{"formula": "NiFe4(110) slab", "sg": "#87", "case": "4.4 Å film", "xc": "PBEsol", "surface energy [J/m²]": 3.01}
{"formula": "Mo(110) slab", "sg": "#229", "case": "8.9 Å film", "xc": "PBE", "surface energy [J/m²]": 2.82, "measured": "Mo (Im-3m): mean surface energy = 2.6 J/m²"}
{"formula": "NiPtGe2(010) slab", "sg": "#31", "case": "11.2 Å film", "xc": "RPBE", "remark": "doubtful: it includes the strain energy of another functional's geometry", "surface energy [J/m²]": 1.38}
{"formula": "CrAgS2(11-20) slab", "sg": "#160", "case": "3.5 Å film", "xc": "PBE", "surface energy [J/m²]": 0.39}